PBEsol on r²SCAN geometries run on Si(100)-(2×1), with one NH2 and one H on each dimer, and every NH2 on the same side of the row, recoil ejection of SiH from the surface, recoil group: whole SiH, direction: outward normal, Si-Si bonds to surface: 3, depth of group's Si below highest atom: 2.28 Å, cell: 1.18 nm², temperature: 0 K (remark: the same calculation in r2SCAN missed its lab check on differences between elements' cohesive energies) finished: single-point removal energy of neutral SiH with no geometry optimization = 7.05 eV
r2SCAN meta-GGA run on low-density non-crystalline InGaZnO4 (mass density 4.75 g/cm³), Ga atom (bonded to 4 O; 3.70 Å from the defect) at an O vacancy (charge 0; the missing O was bonded to 2 In, 1 Ga and 1 Zn; nearest metals Ga at 2.0 Å, Zn at 2.5 Å, In at 2.6 Å, In at 2.9 Å and Zn at 3.3 Å) (remark: not checked against measurements; a learned potential made the glass; with the core hole its sign may differ) finished: initial-state chemical shift of the Ga 1s binding energy from its mean in the defect-free film = -0.20 eV, Ga 1s binding energy shift in the initial-state approximation, relative to the same atom without the defect = 0.24 eV
ωB97M(2)//PBE0-D3(BJ) run on gas-phase reaction TiCl2(OiPr)2 → TiCl2(OiPr) + OiPr (remark: not checked against measurements) finished: reaction enthalpy for bond cleavage at 298 K = 412.2 kJ mol⁻¹
ωB97M-V without VV10//ωB97X-D3(BJ) run on gaseous BMe(OH2), name: aqua(methyl)boron finished: permanent dipole moment = 4.82 D
harmonic transition-state theory on rev-vdW-DF2 run on *MoCl5 → *MoCl4 + *Cl on Mo(110) predosed with boron to 23.2 atoms nm⁻², A = 1.12 nm² (remark: this method missed its lab check on clean surfaces' barriers; an adsorbed state may be short-lived; the saddle is mainly another motion than the bond's breaking; further bonds break past the saddle) finished: log₁₀(k_−1/s⁻¹), reverse step, per site with θ = 1 for each reacting adsorbate, T = 300 °C = -17.6
r²SCAN+rVV10 run on Au/θ-TaN(0001) (single adatom, clean Ta-terminated surface) (remark: this method missed its lab check on barriers; the slab's magnetism may be an artefact) finished: hopping diffusion barrier E_hop along the lowest-barrier direction = 0.317 eV
r²SCAN+rVV10 run on dried amorphous SiO2, with strained, exposed Si and 1.4 free OH per nm², reaction O-H* + PCl3 → O-PCl2* + HCl, 1.45 nm² cell (remark: one patch of a glass that a learned potential made; the slab has a lower form) finished: length of the new P-O bond in the product = 1.60 Å
HSE06 ΔSCF run on nitrided SiO2 film on the Si(001) substrate, Si atom (bonded to 1 H at 1.63 Å, 1 O at 1.64 Å and 2 Si at 2.33 Å; bonded to the added H; 1.3 Å into the Si from the interface) at a regular Si-Si bond with added H (charge +1; 1.2 Å into the Si from the interface) in a stack (remark: atoms' shifts narrowly missed their lab check; one small model of the interface; the frozen core made Si's shifts 12% too large in test molecules) finished: Si 2p binding energy minus its mean over interior atoms of the silicon without the defect = 2.14 eV
DD-PBE0 on r²SCAN geometries run on extra Mo atom in organosilicate glass (SiCOH) with CH2 as a quarter of its bridges, charge: +1, configurational average over supercells (remark: not checked against measurements; the glass is a bond-switching model; an electronic state is unsure) finished: barrier to diffuse 10 Å from its lowest-energy site = 0.96 eV
r2SCAN meta-GGA run on interstitial F in a stack of amorphous HfO2 between Pt(111) electrodes, 1.9 Å from the electrode's outer plane at interface 1, 9.9×10¹³ per cm² (remark: one site in one model; only metastable here; not checked against measurements) finished: formation energy at the metal gate Fermi level, chemical potential from F2 molecules = -2.56 eV
harmonic transition-state theory on RPBE//rev-vdW-DF2 run on reaction chd* → cyclo[CH2CHCHCHCHCH]* + H* on N/Ti-terminated TiN(100), chd: 1,3-cyclohexadiene finished: log₁₀(k_−1/s⁻¹), reverse step, per site with θ = 1 for each reacting adsorbate, T = 300 °C = 5.3, log10 of the reactive uptake coefficient per gas-surface collision at T = 300 °C = -18.3
rev-vdW-DF2 run on SiH2I adsorbed on Si-terminated PtSi(011) (axes b < a < c) precovered with 6.3 Cl per nm², 1.58 nm² cell finished: shortest adsorbate-to-substrate Si–Pt bond distance = 2.42 Å, r_max(Si–H), adsorbate-internal bonds = 1.49 Å, internal Si-I bond length of the adsorbate = 2.49 Å
r²SCAN on HSE06 geometries run on zinc-blende Si0.5Ge0.5, v_Si-P_Si complex, an ordered alloy, charge 0, spin 1/2, about C1 symmetry, nucleus: Ge with 1 P at 2.44 Å and 2 Si at 2.48 to 2.49 Å, 3.48 Å from the atom with the most spin (remark: the ground state is unsure; rough, as it's sensitive to the k-mesh; the isotropic part lacks core polarization) finished: ⁷³Ge Fermi contact hyperfine interaction = -52.8 MHz, anisotropic ⁷³Ge hyperfine coupling constant b (A∥ = a + 2b) = -0.85 MHz
HSE06 on r²SCAN+rVV10 geometries run on planar-constrained hexagonal h-Al0.83Sc0.17N with 4.17% of the cations replaced by In, zero external stress, random alloy modelled by one Al38Sc8In2N48 SQS (remark: not checked against measurements) finished: energy above the wurtzite phase = 173.8 meV per formula unit
r²SCAN+rVV10//rev-vdW-DF2 run on elementary step NHNH* → 2NH* on the Ir(111) surface (remark: not checked against measurements) finished: reaction energy with each species adsorbed separately = -1.66 eV
ωB97X-D3(BJ) run on gaseous Rh(EtCp)(C2H4)⁻, doublet, anion of: (ethylcyclopentadienyl)(ethylene)rhodium finished: shortest central atom–ligand distance d(Rh–C) = 2.072 Å, longest center-to-ligand Rh–C distance = 2.327 Å, C2H4-Rh-EtCp angle = 161 degrees